First-principles data

Within Boltzmann equation in the hybrid HSE06, ZnAl2O4 spinel [Fd-3m] is found to have a relative weight of the Wigner coherence term in κ_lat at 300 K (BTE with the HSE06 hybrid functional) of 3.33 %, a κL anisotropy (max/min) at 300 K from the HSE06 phonon BTE of 1.00, a lowest principal lattice thermal conductivity κ_lat at T = 300 K with the HSE06 hybrid functional of 29.5 W m-1 K-1, an average phonon broadening relative to mode frequency at 300 K from the BTE with the HSE06 hybrid functional of 0.82 % and an average lattice thermal conductivity at 300 K from the Boltzmann transport equation (HSE06) of 29.45 W m-1 K-1. As measured, it has a thermal conductivity of 27.3 W/(m K) (ceramic, 97.0% dense, xenon flash).